Compound	Symmetry	System	Functional	Remark	ΔE_sub [eV]
IrTa	Pmma	As_Ir defect (site 1 of 2), 1 in 12	r2SCAN+D3(BJ)+SOC	doubtful: it includes the strain energy of another functional's geometry	1.46